{"compound": "gas-phase dissociation SnH3(hmds)⁺ → SnH2(hmds) + H⁺", "system": "hmds: bis(trimethylsilyl)amido", "method": "ωB97M-V//ωB97X-D3(BJ)", "remark": "not checked against measurements", "dissociation energy (T = 0 K) [eV]": 8.63}